DFT (r2SCAN) gives Pt5 Sc4 Si3 (space group Pm) a mass per unit volume of 10.13 g/cm3, an E_hull (compound itself excluded from the hull) of 73 meV per atom, an energy of cohesion of 6.08 eV per atom and a total density of states (TDOS) at EF of 0.50 per eV per atom.